* TaCeO$_4$Br (C2/m, #12): r2SCAN with spin–orbit coupling VB spin splitting 0.00 meV, linear-in-k valence-band spin-splitting parameter 0.00 eV Å, spin-orbit-induced spin splitting in the conduction band 0.00 meV, k-linear conduction-band spin-splitting coefficient 0.00 eV Å
* MoNpSr$_2$O$_6$ (P2$_1$/c, #14): r2SCAN+U opposite-spin valence band edge below the VBM 2.23 eV, onset of opposite-spin states above the bottom of the conduction band 0.62 eV